DFT results

Ca₄AuIn₃ (P4/mmm, tetragonal); r2SCAN; reflectance (450 nm) 52 %; reflectance (550 nm) 56 %; reflectance (633 nm) 66 %; reflectance (650 nm) 68 %
RuZn₃ (Pm3̄m, cubic); r2SCAN; reflectance (450 nm) 41 %; reflectance (550 nm) 36 %; reflectance (633 nm) 33 %; reflectance (650 nm) 33 %